Computed values

compound; symmetry; case; functional; remark; result
La₃Cu₂Zn; P4/mmm; -; r²SCAN; -; energy of formation -0.18 eV per atom
Sr₂As(100) slab; I4/mmm; 7.1 Å slab; BEEF-vdW; -; work function 2.80 eV
Li3SbNi2O6; C2/m; -; mTASK; -; net moment 0.33 μB per atom
ordered Sr₀.₅Ca₀.₅Pt₄B; P3̄1m; neutral platinum monovacancy (V_Pt) (6-fold site), 36 atoms per supercell, pure elements as reference; PBEsol; -; defect formation energy 0.80 eV
bcc indium; -; substitutional sodium (Na_In), 1 out of 32; PBEsol; doubtful; density of states within about 0.4 eV of the Fermi level 0.511 states/eV per atom
SrMgZn₂Ge₂; -; slab model of the (112̄0) surface, ~9 Å thick, indexed on the ordered crystal's axes, outermost Zn replaced by In; PBEsol; -; work function 3.92 eV
SiO₂ (silica); P1; silicon-site palladium (Pd_Si) (site 2 of 4), 1 out of 8; WC; doubtful: it includes the strain energy of another functional's geometry; substitution energy 10.15 eV
Co₃Zn₂Ge₂; -; slab model of the (0001) surface, ~13 Å thick, indexed on the ordered crystal's axes, outermost Zn replaced by Cd; PBEsol; -; density of states within about 0.2 eV of the Fermi level 0.684 states/eV per atom
HfTi2SnS8; P3m1; neutral O interstitial, 36-atom cell, from the pure elements; HSE06+D3(BJ); doubtful: it includes the strain energy of another functional's geometry; defect formation energy -0.82 eV
Ti₃Te; Pm3̄n; neutral tellurium monovacancy (V_Te), periodic cell with 32 atoms; r²SCAN+SOC; -; density of states within about 0.4 eV of the Fermi level 1.308 states/eV per atom
PtAu₂Zn; I4̄m2; platinum-site silver (Ag_Pt), 1 out of 8; vdW-DF; -; density of states within about 0.4 eV of the Fermi level 0.250 states/eV per atom
δ′-niobium nitride; P6₃/mmc; niobium-site platinum (Pt_Nb), 1 out of 18; PET-OMat-S (machine-learned potential); -; substitution energy 4.81 eV
SrLaScSnO₆; R3; -; PBEsol; doubtful: the cell and its end members may not have kept one structure; energy of mixing from SrLa2SnO6 and SrSc2SnO6 in the R3 structure -82.72 meV/atom
HgP2; Pna21; (100) surface, 19.6 Å film; r²SCAN; -; surface energy 0.38 J/m²
Y7Au2Te2; Imm2; neutral Y vacancy (next to 3 Te), 33-atom cell; HSE06; -; density of states within about 0.4 eV of the Fermi level 0.724 states/eV per atom
SnPb₅S₃TeSe₂; Cm; -; PBEsol; -; energy of formation -0.48 eV per atom